Simulation summary

hexagonal La2O3(0001) hydroxylated to 10.0 OH groups/nm², O atom (in C3H7AlO; bonded to C and Al) of the adsorbed product of the step O-H* + O-AlMe(OiPr)* → (O)2Al(OiPr)* + CH4 (earlier: AlMe2(OiPr) monomer binds at O-H and loses Me as CH4), coverage = 0.83/nm2
functional: r2SCAN ΔSCF on r2SCAN+rVV10 geometries
remark: its lab check passed, but had no case like this; one of several forms of this termination; the surface is metastable, as it has a lower form; the substrate's O line converged slowly; the product may have lower forms; a little less sure, as it converged slowly
core-level O 1s binding-energy shift (relative to the substrate's own line): 2.90 eV
final-state (screening) part of the O 1s shift (relative to the substrate's own line): 1.67 eV

amorphous mixed oxide of indium, gallium and zinc in the atomic proportions 2:3:1, O atom (neighbours Ga at 1.93 Å (which has 5 O), Zn at 1.98 Å (4 O), In at 2.14 Å (6 O); 3.54 Å from the defect) at an O vacancy with one H 2.0 Å away (charge -1; as H on metal; the missing O was bonded to 1 In and 2 Ga; the metals nearest to the vacant site are In at 1.5 Å, Ga at 2.0 Å, Ga at 2.6 Å, Zn at 3.3 Å and Ga at 3.4 Å)
functional: HSE06 ΔSCF on r2SCAN geometries
remark: not checked against measurements; a learned potential made the glass; it may ionize in a larger cell; metals trap two of the electrons, and in HSE06 such forms are almost never as stable as charge +1; without the cell's charged background, about 0.2 eV higher per unit of positive charge
core-level O 1s binding-energy shift (relative to its element's mean in the defect-free film): -0.25 eV

non-crystalline In-Ga oxide of metal composition In:Ga = 1:2, O atom (neighbours Ga at 1.92 Å (which has 4 O), Ga at 1.95 Å (4 O), Ga at 2.03 Å (5 O), In at 2.59 Å (6 O); 3.77 Å from the defect) at interstitial H (charge -1; as H on metal; nearest metals Ga at 1.5 Å, In at 2.7 Å, Ga at 2.8 Å, Ga at 3.5 Å and Ga at 3.6 Å)
functional: r2SCAN ΔSCF
remark: not checked against measurements; a learned potential made the glass; usually not the lowest form at this charge; includes a lasting rearrangement of the glass; without the cell's charged background, about 0.2 eV higher per unit of positive charge
core-level O 1s binding-energy shift (relative to its element's mean in the defect-free film): 0.79 eV

amorphous HfO2 film on amorphous SiO2, O atom (bonded to 3 Hf at 1.97 to 2.09 Å; 3.8 Å from the defect's centre; 3.2 Å into the amorphous HfO2 from the other interface) at an O vacancy (charge +1; spin moment 1 μB; 5.5 Å into the amorphous HfO2 from the interface) in a stack
functional: PBEsol ΔSCF on HSE06 geometries
remark: atoms' shifts narrowly missed their lab check; one small model of the interface; the mean of any spin-split line
core-level O 1s binding-energy shift (relative to the mean line inside the amorphous HfO2 without the defect): -0.04 eV

amorphous Al2O3 film on amorphous InGaZnO4, O atom (bonded to 2 Ga at 1.83 to 2.12 Å and 2 Zn at 2.00 to 2.03 Å; 1.8 Å from the defect's centre; 3.8 Å into the amorphous InGaZnO4 from the interface) at an O vacancy (charge +2; 3.9 Å into the amorphous InGaZnO4 from the interface) in a stack
functional: PBEsol ΔSCF on HSE06 geometries
remark: atoms' shifts narrowly missed their lab check; one small model of the interface; includes a wider rearrangement of the stack; an unsure alignment
core-level O 1s binding-energy shift (relative to the same atom without the defect): 0.33 eV
initial-state part of the O 1s shift (relative to the same atom without the defect): 0.37 eV
final-state (screening) part of the O 1s shift (relative to the same atom without the defect): -0.04 eV

SiO2 on the polar faces of Al0.25Ga0.75N, O atom (bonded to 1 Si at 1.64 Å and 2 Ga at 1.95 to 2.10 Å; 2.1 Å from the defect's centre; 0.6 Å into the amorphous SiO2 from the interface at the metal face (0001) of Al0.25Ga0.75N) at a Ga dangling bond (backed by three N) (charge +1; 0.7 Å into the Al0.25Ga0.75N from the interface at the metal face (0001) of Al0.25Ga0.75N) in a stack
functional: HSE06 ΔSCF
remark: atoms' shifts narrowly missed their lab check; one small model of the interface
core-level O 1s binding-energy shift (relative to the same atom without the defect): 1.48 eV

amorphous mixed oxide of indium, gallium and zinc in the atomic proportions 1:1:2, O atom (neighbours Ga at 1.87 Å (which has 4 O), Zn at 2.00 Å (4 O), In at 2.04 Å (4 O); 2.48 Å from the defect) at an O vacancy (charge +2; the missing O was bonded to 1 In, 1 Ga and 1 Zn; nearest metals In at 2.2 Å, Ga at 2.3 Å, Zn at 2.4 Å, Zn at 3.2 Å and Zn at 3.3 Å)
functional: r2SCAN ΔSCF
remark: not checked against measurements; a learned potential made the glass; without the cell's charged background, about 0.2 eV higher per unit of positive charge
core-level O 1s binding-energy shift (relative to its element's mean in the defect-free film): 0.38 eV

amorphous In-Ga-Zn oxide (In:Ga:Zn = 3:1:1), O atom (neighbours Ga at 1.77 Å (which has 5 O), Ga at 1.82 Å (5 O); 2.56 Å from the defect) at interstitial H (charge -1; as H on metal; nearest metals In at 1.8 Å, In at 2.2 Å, In at 2.8 Å, Ga at 3.6 Å and In at 3.6 Å)
functional: LAK ΔSCF on r2SCAN geometries
remark: not checked against measurements; a learned potential made the glass; the structure isn't a minimum in HSE06; usually not the lowest form at this charge; includes a lasting rearrangement of the glass; without the cell's charged background, about 0.2 eV higher per unit of positive charge
core-level O 1s binding-energy shift (relative to its element's mean in the defect-free film): -1.02 eV